Relaxed structures from a DFT study of Si on N's site next to Ti on Si's site in Si3N4 (P63/m); on the N site with 3 Si at a mean 1.74 Å

They can include metastable forms, forms that only their symmetry keeps from distorting, and reference structures, such as a clean host or a free molecule. Many lattices were held, and may come from another functional. Learned potentials proposed many of the starting structures, and made any amorphous part.

A supercell with the defect (95 N, 72 Si and 1 Ti atoms, charge +2, net moment 3 μB), relaxed in HSE06:
168
Lattice="0 -13.173 0 11.4082 -6.5865 0 -3.8027 6.5865 11.6245" pbc="T T T"
N 8.633 -15.358 0.726
Si 5.4 -14.706 0.727
Si 2.477 -14.299 0.727
Si 10.012 -14.315 0.724
N 5.168 -12.987 0.727
N 1.358 -11.218 0.729
N 9.046 -10.918 0.725
Si 7.227 -10.571 0.726
Si -0.206 -10.448 0.728
Si 9.181 -9.013 0.727
N 7.521 -8.876 0.728
N 4.82 -8.769 0.727
N -0.004 -8.747 0.725
Si 1.602 -8.099 0.725
Si 6.21 -7.738 0.728
Ti 10.632 -6.789 0.728
N 1.422 -6.378 0.725
N 5.169 -4.636 0.727
Si 3.598 -3.919 0.726
N 3.807 -2.205 0.727
N 0.986 -2.066 0.727
N 10.07 -8.569 2.146
Si 8.968 -5.439 2.134
N 10.428 -17.624 2.168
Si 7.813 -15.847 2.178
N 6.232 -15.142 2.181
N 2.396 -13.365 2.186
N 9.951 -13.343 2.16
Si 5.135 -12.061 2.197
Si 2.211 -11.636 2.194
Si 9.85 -11.631 2.22
N 6.578 -11.089 2.201
N 3.799 -10.974 2.18
Si 4.01 -9.259 2.185
N 2.424 -8.561 2.177
N 6.238 -6.797 2.172
Si 1.408 -5.446 2.18
Si 6.011 -5.07 2.179
N 0.027 -4.388 2.165
N 2.775 -4.39 2.177
N 7.597 -4.391 2.17
Si 0.286 -2.696 2.212
N 8.623 -15.35 3.625
Si 5.397 -14.705 3.644
Si 10.012 -14.318 3.63
N 5.18 -12.986 3.65
N 1.377 -11.195 3.643
N 8.994 -11.175 3.633
Si -0.207 -10.496 3.644
Si 7.387 -10.515 3.644
N -0.014 -8.773 3.61
N 4.829 -8.763 3.628
N 7.609 -8.801 3.595
Si 1.587 -8.11 3.632
Si 9.184 -8.095 3.629
Si 6.231 -7.745 3.632
N 1.406 -6.383 3.628
N 9.009 -6.382 3.625
N 5.172 -4.63 3.626
Si 3.594 -3.913 3.636
N 1.033 -2.155 3.647
N 3.806 -2.2 3.632
Si 2.448 -1.141 3.65
Si 5.175 -12.025 5.097
Si 2.215 -11.646 5.099
N 3.806 -10.974 5.089
N 6.588 -11.011 5.087
Si 4.015 -9.258 5.087
N 2.426 -8.559 5.08
N -1.416 -6.782 5.077
N 6.205 -6.797 5.081
Si 1.382 -5.431 5.085
Si 8.986 -5.432 5.082
Si -1.586 -5.057 5.097
Si 6.017 -5.071 5.08
N 0.004 -4.383 5.074
N 2.783 -4.41 5.083
N 7.606 -4.392 5.078
Si 0.21 -2.667 5.098
Si 7.817 -2.677 5.084
N -1.376 -1.964 5.072
N 6.232 -1.975 5.094
N 2.402 -0.199 5.097
N -1.02 2.176 5.085
N 8.624 -15.343 6.534
N 5.212 -12.97 6.548
N 1.374 -11.204 6.548
N 8.981 -11.193 6.539
Si -0.211 -10.498 6.54
Si 7.392 -10.498 6.541
N -0.001 -8.781 6.531
N 4.823 -8.761 6.539
N 7.605 -8.782 6.534
Si 1.592 -8.108 6.534
Si 9.196 -8.104 6.535
Si -1.379 -7.737 6.531
Si 6.224 -7.741 6.538
N 1.404 -6.383 6.531
N 9.013 -6.38 6.537
N 5.18 -4.616 6.53
Si 3.592 -3.914 6.535
N 1.018 -2.167 6.544
Si 5.395 -1.52 6.547
Si 2.426 -1.153 6.548
N 3.803 -2.199 6.552
Si 5.181 -12.019 8
N 3.803 -10.979 8.003
N 6.585 -10.997 7.995
Si 4.015 -9.265 7.99
N 2.431 -8.56 7.987
N -1.405 -6.783 7.982
N 6.191 -6.785 7.994
Si 1.372 -5.438 7.983
Si -1.587 -5.058 7.987
Si 6.021 -5.06 7.974
N 0.003 -4.385 7.991
N 2.786 -4.426 7.989
N 7.61 -4.384 8
Si 0.211 -2.669 7.995
Si 7.817 -2.668 7.98
N -1.379 -1.971 7.992
N 6.23 -1.967 8.01
N 2.405 -0.21 8.003
Si -2.419 1.156 7.987
Si 2.213 1.517 7.997
N -1.02 2.178 7.993
Si 7.398 -10.496 9.437
N 0.004 -8.786 9.447
N 4.821 -8.765 9.45
Si 1.595 -8.118 9.436
Si -1.355 -7.727 9.429
Si 6.209 -7.731 9.443
N 1.376 -6.399 9.429
N -2.425 -4.606 9.44
N 5.192 -4.59 9.439
Si 3.585 -3.93 9.433
Si -2.217 -1.522 9.441
Si 2.43 -1.158 9.45
N -2.396 0.205 9.444
Si -0.209 2.674 9.44
N -2.769 4.431 9.432
N 7.591 -8.773 9.463
N 1.025 -2.176 9.452
N 3.806 -2.215 9.486
Si 5.382 -1.509 9.452
N 5.207 0.204 9.457
N 1.369 1.957 9.453
N 3.795 -10.977 10.909
N 6.625 -11.037 10.912
Si 4.01 -9.261 10.898
N 2.43 -8.555 10.897
N -1.407 -6.779 10.893
N 6.149 -6.757 10.913
Si 1.332 -5.474 10.883
Si -1.592 -5.049 10.889
Si 6.047 -5.045 10.853
N 2.776 -4.503 10.876
N -0.004 -4.387 10.9
N 7.632 -4.389 10.91
Si 0.206 -2.672 10.895
N -1.38 -1.974 10.897
N 6.268 -1.983 10.934
N 2.435 -0.21 10.91
Si -2.394 1.141 10.893
Si 5.165 1.147 10.947
Si 2.208 1.517 10.899
N -1.028 2.196 10.899
Si -3.516 3.891 10.866

A supercell with the defect (95 N, 72 Si and 1 Ti atoms, charge +2, net moment 1 μB), relaxed in HSE06:
168
Lattice="0 -13.173 0 11.4082 -6.5865 0 -3.8027 6.5865 11.6245" pbc="T T T"
N 8.643 -15.368 0.725
Si 5.411 -14.709 0.725
Si 2.491 -14.301 0.728
Si 10.01 -14.308 0.724
N 5.172 -12.988 0.723
N 1.305 -11.296 0.729
N 9.049 -10.908 0.725
Si 7.221 -10.558 0.724
Si -0.224 -10.428 0.728
Si 9.192 -9.03 0.728
N 7.534 -8.865 0.727
N 4.826 -8.772 0.728
N 0 -8.736 0.726
Si 1.604 -8.082 0.728
Si 6.214 -7.734 0.729
Ti 10.662 -6.564 0.729
N 1.415 -6.364 0.729
N 5.178 -4.636 0.728
Si 3.607 -3.921 0.729
N 3.817 -2.208 0.728
N 0.986 -2.044 0.728
N 10.065 -8.517 2.132
N 10.433 -17.637 2.167
Si 7.823 -15.864 2.179
N 6.243 -15.147 2.179
N 2.416 -13.372 2.19
N 9.953 -13.336 2.159
Si 5.131 -12.059 2.188
Si 2.204 -11.65 2.199
Si 9.855 -11.625 2.223
N 6.573 -11.081 2.197
N 3.788 -10.974 2.169
Si 4.009 -9.258 2.183
N 2.422 -8.559 2.175
N 6.238 -6.797 2.173
Si 8.967 -5.492 2.171
Si 1.404 -5.429 2.184
Si 6.021 -5.069 2.181
N 0.024 -4.364 2.166
N 2.78 -4.388 2.179
N 7.609 -4.404 2.182
Si 0.278 -2.662 2.209
N 8.629 -15.353 3.625
Si 5.405 -14.705 3.638
Si 10.013 -14.317 3.629
N 5.185 -12.985 3.639
N 1.376 -11.199 3.645
N 8.995 -11.169 3.631
Si -0.208 -10.499 3.645
Si 7.386 -10.511 3.64
N -0.014 -8.773 3.607
N 4.829 -8.764 3.626
N 7.609 -8.799 3.595
Si 1.585 -8.106 3.632
Si 9.182 -8.088 3.641
Si 6.232 -7.743 3.633
N 1.402 -6.377 3.626
N 5.177 -4.629 3.627
Si 3.601 -3.913 3.638
N 3.813 -2.201 3.635
N 1.031 -2.145 3.648
N 9.003 -6.384 3.683
Si 2.455 -1.142 3.654
Si 5.178 -12.023 5.083
Si 2.217 -11.646 5.101
N 3.808 -10.972 5.08
N 6.59 -11.006 5.083
Si 4.016 -9.256 5.085
N 2.427 -8.555 5.077
N -1.415 -6.779 5.075
N 6.204 -6.795 5.082
Si 1.385 -5.429 5.085
Si 8.987 -5.425 5.112
Si -1.584 -5.054 5.096
Si 6.019 -5.068 5.082
N 0.006 -4.382 5.074
N 2.785 -4.409 5.083
N 7.607 -4.387 5.094
Si 0.212 -2.665 5.1
Si 7.821 -2.675 5.085
N -1.376 -1.97 5.079
N 6.237 -1.972 5.089
N 2.406 -0.198 5.099
N -1.018 2.183 5.092
N 8.627 -15.339 6.535
N 5.215 -12.969 6.527
N 1.376 -11.202 6.549
N 8.983 -11.191 6.537
Si -0.208 -10.493 6.545
Si 7.395 -10.493 6.537
N 0.002 -8.777 6.532
N 4.825 -8.758 6.536
N 7.607 -8.777 6.533
Si 1.595 -8.105 6.535
Si 9.199 -8.101 6.542
Si -1.376 -7.735 6.53
Si 6.225 -7.738 6.539
N 1.406 -6.38 6.531
N 5.181 -4.615 6.532
Si 3.595 -3.913 6.536
N 1.019 -2.167 6.547
Si 5.398 -1.519 6.541
Si 2.428 -1.152 6.549
N 9.018 -6.378 6.56
N 3.806 -2.197 6.552
Si 5.182 -12.012 7.971
N 3.803 -10.975 7.989
N 6.587 -10.991 7.988
Si 4.018 -9.262 7.987
N 2.435 -8.555 7.986
N -1.398 -6.781 7.981
N 6.192 -6.782 7.995
Si 1.374 -5.437 7.983
Si -1.585 -5.057 7.984
Si 6.023 -5.056 7.976
N 0.005 -4.384 7.992
N 2.787 -4.424 7.989
N 7.613 -4.382 8.008
Si 0.211 -2.668 7.998
Si 7.82 -2.666 7.981
N -1.378 -1.969 8
N 6.231 -1.973 8.004
N 2.402 -0.208 8.004
Si -2.415 1.16 8.002
Si 2.215 1.518 7.998
N -1.017 2.183 8
Si 7.397 -10.498 9.436
N 0.011 -8.786 9.446
N 4.827 -8.767 9.448
Si 1.602 -8.117 9.437
Si -1.348 -7.728 9.426
Si 6.21 -7.73 9.443
N 1.38 -6.397 9.43
N -2.427 -4.611 9.438
N 5.192 -4.585 9.441
Si 3.584 -3.926 9.433
Si -2.218 -1.519 9.447
Si 5.38 -1.502 9.44
N 5.201 0.202 9.4
Si -0.202 2.675 9.444
N -2.771 4.442 9.433
N 7.592 -8.773 9.467
N 1.026 -2.177 9.455
N 3.806 -2.214 9.486
Si 2.43 -1.157 9.45
N -2.399 0.21 9.458
N 1.375 1.958 9.454
N 6.63 -11.05 10.913
N 3.806 -10.989 10.899
Si 4.02 -9.277 10.895
N 2.44 -8.559 10.896
N -1.387 -6.785 10.891
N 6.15 -6.75 10.913
Si 1.328 -5.473 10.882
Si -1.599 -5.063 10.884
Si 6.052 -5.038 10.85
N 2.771 -4.495 10.876
N -0.015 -4.387 10.908
N 7.63 -4.363 10.914
Si 0.206 -2.672 10.898
N -1.381 -1.973 10.904
N 6.263 -1.93 10.949
N 2.436 -0.211 10.91
Si 5.164 1.095 10.911
Si -2.398 1.158 10.899
Si 2.218 1.518 10.9
N -1.023 2.2 10.903
Si -3.524 3.925 10.872
